First-principles data

- Ni(111) on Ni2Si(100) (Co2Si structure): r²SCAN+rVV10 interfacial separation 1.62 Å
- rhenium(0001)/palladium monosilicide (011): r²SCAN+rVV10 interfacial separation 1.92 Å
- Sb(0001) on AlF3(01−12) (rhombohedral trifluoride structure): r²SCAN+rVV10 interfacial separation 2.41 Å
- CuPd(110)/aluminum nitride (10−10): r²SCAN+rVV10 interfacial separation 2.06 Å
- silver(111)/hafnium germanate (112): r²SCAN+rVV10 interfacial separation 1.83 Å
- gallium(010)/aluminum fluoride (10−10): r²SCAN+rVV10 interfacial separation 2.33 Å
- iridium(111)/Ca-terminated calcium titanate (010): r²SCAN+rVV10 interfacial separation 2.47 Å
- Ir(111) on PdSi(111) (MnP structure): r²SCAN+rVV10 interfacial separation 1.72 Å
- iridium(111)/tungsten trioxide (−101): r²SCAN+rVV10 interfacial separation 2.00 Å
- platinum(001)/rutile-structured silica(110): r²SCAN+rVV10 interfacial separation 1.87 Å
- nickel(111)/cadmium fluoride (111): r²SCAN+rVV10 interfacial separation 2.09 Å
- cobalt(0001)/La-terminated lanthanum oxyorthosilicate (010): r²SCAN+rVV10 interfacial separation 1.61 Å
- antimony(0001)/4H-structured silicon carbide (10−10): r²SCAN+rVV10 interfacial separation 1.59 Å
- CuAu(101)/tungsten trioxide (001): r²SCAN+rVV10 interfacial separation 1.80 Å
- titanium(0001)/yttrium fluoride (111): r²SCAN+rVV10 interfacial separation 1.55 Å
- Be(0001) on BP(110) (zinc blende structure): r²SCAN+rVV10 interfacial separation 1.74 Å